First-principles data

With r²SCAN+rVV10, we obtain for adsorption system of GaCl on hydroxylated Al2O3(0001) (α phase), 15.3 bridging OH nm^-2 (associative (non-dissociative) adsorption at 0.73 nm⁻²) (remark: partly dissociated, with a bond stretched by over 18%) a shortest bond length between an Ga atom of the adsorbate and an O atom of the surface of 2.17 angstrom, a d_min(H···Cl) for O-H···Cl hydrogen bonds donated by the surface of 2.02 angstrom and a largest Δd(Ga-Cl) on adsorption of 0.430 angstrom.